| Compound | Symmetry | Functional | Result | experiment |
|---|---|---|---|---|
| RbClF | I4/mmm | r2SCAN+rVV10 | density 3.23 g/cm³; energy above competing phases -24 meV/atom; cohesive energy 3.07 eV/atom | - |
| CsRuCuAs2 (cesium ruthenium copper arsenide) | I-4m2 | r2SCAN | density 6.16 g/cm³; energy above competing phases 59 meV/atom; cohesive energy 3.68 eV/atom; states at Fermi level 0.45 per eV per atom | - |
| Na2Li3Cu2Ge2 (sodium lithium copper germanide) | P-3m1 | PBE | density 3.60 g/cm³; energy above competing phases 48 meV/atom; cohesive energy 2.58 eV/atom; states at Fermi level 0.13 per eV per atom | - |
| Zr3Re3Si2P | P-62m | r2SCAN | density 10.74 g/cm³; energy above competing phases 33 meV/atom; cohesive energy 6.69 eV/atom; states at Fermi level 0.15 per eV per atom | - |
| LiP | P3221 | r2SCAN+D4 | density 1.97 g/cm³; energy above competing phases 142 meV/atom | LiP (LiAs type, P21/c): density = 2.022 g/cm³ (single crystal, X-ray density, X-ray diffraction) |
| Na2PdH3 | Immm | r2SCAN | density 3.50 g/cm³; energy above competing phases 7 meV/atom; cohesive energy 2.52 eV/atom; states at Fermi level 0.11 per eV per atom | - |
| Sr2ThS3 (strontium thorium sulfide) | C2/m | PBEsol | density 5.66 g/cm³; states at Fermi level 0.48 per eV per atom | - |
| MgCuGe | F-43m | r2SCAN | density 5.25 g/cm³; energy above competing phases 56 meV/atom; cohesive energy 3.30 eV/atom; states at Fermi level 0.34 per eV per atom | - |
| RbMgSF | Cmcm | r2SCAN+rVV10 | density 2.96 g/cm³; energy above competing phases 86 meV/atom; cohesive energy 3.98 eV/atom | - |
| Ca2Al4TeSe7 | Pm | r2SCAN | density 3.91 g/cm³; cohesive energy 4.08 eV/atom | - |
| LiZn2BO4 | Pmc21 | r2SCAN | density 4.65 g/cm³; energy above competing phases 23 meV/atom; cohesive energy 4.84 eV/atom | - |
| Na-Pd-Tl compound NaPd3Tl5 | P6/mmm | r2SCAN | density 10.38 g/cm³; energy above competing phases 34 meV/atom; cohesive energy 2.81 eV/atom; states at Fermi level 0.43 per eV per atom | - |
| SnBrF | Pnma | r2SCAN+rVV10 | density 5.23 g/cm³; energy above competing phases 12 meV/atom; cohesive energy 3.59 eV/atom | - |
| Mg2Si (magnesium silicide) | Fm-3m | r2SCAN+rVV10 | density 2.01 g/cm³; energy above competing phases -78 meV/atom; cohesive energy 3.02 eV/atom | density = 1.988 g/cm³ (CaF2 type) |
| Na-Hg compound NaHg | I213 | r2SCAN | density 7.48 g/cm³; cohesive energy 1.02 eV/atom; states at Fermi level 0.396 per eV per atom | - |
| two-layer pseudowollastonite (CaSiO3) | - | r2SCAN | density 2.92 g/cm³; energy above competing phases 17 meV/atom; cohesive energy 6.31 eV/atom | density = 2.9 g/cm³ (pseudowollastonite) |